DFT results

Calculations on neutral Zn(As) (next to 1 Sn and 3 Zn) in rhombohedral ZnSnAs₂ in No. 160 (28-atom cell, chemical potentials of the pure elements) with optB88-vdW (remark: doubtful: it includes the strain energy of another functional's geometry) yield a formation energy of 1.5 eV.

With LDA, we obtain for the (100) surface plane of orthorhombic TiAl₂ in No. 65 (3.9 Å thick) a density of states within about 0.2 eV of the Fermi level of 0.812 states/eV per atom.

With r2SCAN, we obtain for the (100) surface plane of tetragonal AgCuIn₄ in No. 97 (13.8 Å thick) a work function of 4.1 eV.

Calculations on the (111) surface of Au in Im-3m (17.8 Å film) with PET-OMat-S (machine-learned potential) yield a surface energy of 0.9 J/m². When Au (Fm-3m) is measured, the mean surface energy is 1.41 J/m² (at melting point, in vacuum, zero creep).

With PBEsol, we obtain for the (010) surface plane of monoclinic MgCd₃S₄ in No. 11 (3.8 Å thick) an electron affinity of 4.2 eV.

Calculations on the (11-20) surface of MoRu in P-6m2 (4.2 Å film) with PBE yield a mean distance to the nearest neighbour of 2.540 Å, a distance between the film's outermost nuclei of 2.540 Å and a shortest distance between two atoms of 2.502 Å.

Calculations on a 2D form of Mo₃WP₄Br₄ with PBE (remark: doubtful: the cell and its end members may not have kept one structure) yield an energy of mixing from MoPBr and WPBr as such sheets of -2.584 meV/atom.

Calculations on Pt6Si2Ge in P-6 with LAK (remark: doubtful: it includes the strain energy of another functional's geometry) yield a formation energy of -0.5 eV per atom.

With PBEsol, we obtain for trigonal PbGe₁₁ in No. 156 a lattice constant a of 4.058 Å and a lattice constant c of 20.31 Å.

With PBE, we obtain for the (112̄0) surface plane of trigonal InGaAsSb in No. 156 (4.4 Å thick) an ionization energy of 5.2 eV.

With PW91, we obtain for a (110) film of NaBi (about 12 Å thick ({100} on the underlying cubic axes), with Li for the outermost Na) a work function of 3.8 eV.

With PBE+D3(BJ), we obtain for a 2D form of monoclinic InGaSe₂ in No. 6 (2 layers thick) a mean distance to the nearest neighbour of 2.531 Å, a height between the outermost atoms of 13.39 Å and a mean spacing of the layers of 8.166 Å.